First-principles data

| compound | symmetry | theory | calculated least direct gap [eV] |
|---|---|---|---|
| CuMgCl4 | P21/c | r2SCAN+rVV10 | 0.97 |